DFT results

Within PBEsol ΔSCF on r2SCAN+rVV10 geometries, a C atom (in C3H9Si; bonded to 3 H and Si; one of 3 alike) of the adsorbed product of the step SiMe3(NMe2) → SiMe3* + NMe2* on clean GaAs(110) surface (surface coverage 0.74 nm⁻²) (remark: not checked against measurements; the product may have lower forms) is found to have a C 1s core-level shift (CLS) from the C site with 3 H and one Si as nearest neighbors in an isolated DMATMS molecule of -0.80 eV.
MoO$_3$/Mo(110) was studied in r2SCAN+rVV10//rev-vdW-DF2 (remark: the same calculation in rev-vdW-DF2 missed its lab check on binding energies; some starts fell apart, so it may be short-lived), where its harmonic ΔG$_{ads}$ at 200 °C, 10 Pa equals -5.34 eV, its harmonic ΔG$_{ads}$ at 300 °C, 10 Pa equals -5.06 eV and its harmonic ΔG$_{ads}$ at 400 °C, 10 Pa equals -4.79 eV.
the gas-phase reaction [YH3]2 → 2 YH3 was studied in a collision-limit estimate on CCSD(T)//PBE0-D3(BJ) (remark: not checked against measurements), where its common logarithm of an upper bound on the high-pressure-limit rate constant in s⁻¹ at 200 °C equals -11.9, its common logarithm of an upper bound on the high-pressure-limit rate constant in s⁻¹ at 300 °C equals -6.4 and its common logarithm of an upper bound on the high-pressure-limit rate constant in s⁻¹ at 400 °C equals -2.6.
A (101)-oriented surface of rhodium monosilicide (RhSi) (#62) (outer planes as cut: Si/Si/Rh2/Rh2 at depths of 0.0/0.5/0.7/2.4 Å, axes: 5.6 × 3.1 × 6.4 Å) was studied in RPBE//rev-vdW-DF2 (remark: not checked against measurements), where its surface energy equals 1.62 J/m².